Q: What does DFT (r2SCAN) give for InGa4P2N2Sb [#8] (P = 2.5 GPa)?
A: The maximum distance from Sb to its first-shell neighbors is 2.588 Å and the dilatation ΔV/V is -2.490 %.

Task: estimate the PET-OMat-S (machine-learned potential) result for Sr2Co3O5 [#65] (remark: without LO-TO splitting).
Answer: highest optical phonon frequency at Γ 543 cm⁻¹

Q: What does PET-OMat-S (machine-learned potential) give for LaPdAl [#62]?
A: The Voigt–Reuss–Hill shear modulus is 23.52 GPa, the E_Hill is 64.07 GPa, the Poisson's ratio (Voigt–Reuss–Hill average) is 0.362, the vL (polycrystal) is 4.005 km/s, the polycrystalline transverse sound velocity is 1.861 km/s and the θD from the mean sound velocity is 222.0 K.

Task: estimate the MACE-MPA-0 (machine-learned potential) result for NpAu2Ge2 [#139] (remark: not the ground state).
Answer: stiffness matrix element C44 16.96 GPa, Poisson's ratio (Voigt–Reuss–Hill average) 0.402, vL (polycrystal) 3.046 km/s, polycrystalline transverse sound velocity 1.234 km/s and θD from the mean sound velocity 152.4 K